Al4CuRu in P4/mmm, C(i)^0, 24-atom simulation cell, with respect to the elemental phases
functional: AM05
remark: doubtful: it includes the strain energy of another functional's geometry
E_form: 0.96 eV